Simulation summary

homogeneous gas-phase step V(N(CH3)2)4 + OH ⟶ H2O + V(CH3NCH2)(N(CH3)2)3 by ωB97X-D3(BJ) (remark: a ground state's spin is unsure) => Hirshfeld atomic charge of vanadium in product 1 0.36 e